With r2SCAN+U, we obtain for V2O4(OH) (C2/m, #12) an electron effective mass of 1.50 mₑ. Calculations on Ba6SrPt (C2/m, #12) with r2SCAN yield a Ba–Pt nearest-neighbor distance of 3.05 angstrom and a Ba–Sr nearest-neighbor distance of 4.38 angstrom. With r2SCAN+rVV10, we obtain for CuIn2Se2S2 (C2) (remark: metallic, and in good metals electrons carry most of the heat) a K/μ of 3.70, a longitudinal sound velocity of 3.23 km s⁻¹, a shear sound velocity of 1.44 km s⁻¹, an average sound velocity of 1.62 km s⁻¹, a TD of 167 K and a minimum lattice contribution to the thermal conductivity of 0.41 W m-1 K-1. Calculations on Y2PdIn8 (P4/mmm) with r2SCAN yield a bulk resistivity times mean free path along the axis where the product is largest of 27.2 ×10⁻¹⁶ Ω m². Calculations on GaTaF6 (Fm-3m, #225) with r2SCAN yield an electron effective mass of 9.80 mₑ. Calculations on Tl3Bi3PaSe8 (R-3m) with r2SCAN+rVV10 yield a calculated Eg^dir of 0.35 eV and a bandgap calculated with spin–orbit coupling (SOC) of 0.00 eV. Calculations on Ta2Ni3Pd4 (C2/m, #12) with r2SCAN yield an avg. Bader charge (Ta) of 1.48 e, an avg. Bader charge (Ni) of -0.22 e and an avg. Bader charge (Pd) of -0.57 e. Calculations on Rh5Zn4Sn (P4/mmm, #123) with r2SCAN yield an imaginary part of the interband dielectric function at 0.5 eV of 49, an imaginary part of the interband dielectric function at 0.75 eV of 32, an imaginary part of the interband dielectric function at 1 eV of 19, an imaginary part of the interband dielectric function at 1.25 eV of 18, an imaginary part of the interband dielectric function at 1.5 eV of 19 and an imaginary part of the interband dielectric function at 2 eV of 17. Calculations on half-Heusler MgCuBi (F-43m) with r2SCAN yield a color coordinate L* of 75, a CIE a* of 0.00, a b* coordinate in CIELAB colour space of -12 and a CIELAB chroma C* of 12. Calculations on NaAuO (I4/mmm, #139) with r2SCAN yield a formation energy of -0.94 eV per atom. With r2SCAN, we obtain for SrMg6Cu6 (Immm, #71) an avg. Bader vol. (Sr) of 19.0 Å^3, an avg. Bader vol. (Mg) of 8.1 Å^3 and an avg. Bader vol. (Cu) of 26.0 Å^3. With r2SCAN, we obtain for Ce2Ni7P4 (Pmn21, #31) a plasma energy ħω_p of 1.28 eV, an RMS Fermi velocity of 0.98 ×10⁵ m/s, a bulk resistivity × electron mean free path of 33.2 ×10⁻¹⁶ Ω m², a lowest Drude plasma frequency of 0.97 eV, a largest intraband plasma frequency of 1.56 eV and a ρλ product along the best axis of 24.6 ×10⁻¹⁶ Ω m².